{"compound": "BiInTe₂", "space_group": "R3m, #160", "method": "r2SCAN+rVV10", "remark": "without LO-TO splitting", "highest optical phonon frequency at Γ [cm^-1]": 121}